Computed values

Calculations on Ir replacing Ga (Ir(Ga)) in gallium mononitride (GaN) (charge 0, spin 1, about Cs symmetry, nucleus: Ga with 4 N at 1.94 to 1.97 Å, 3.26 Å from the atom with the most spin) with HSE06 yield a CQ(⁶⁹Ga) of 6.47 MHz, an EFG asymmetry (Vxx − Vyy)/Vzz of 0.80, a Voronoi atomic spin population ρ of 0.004 electrons, a local s-channel spin population (PAW-sphere projection) of 0.002 electrons and a PAW-sphere p spin population of the atom of 0.003 electrons.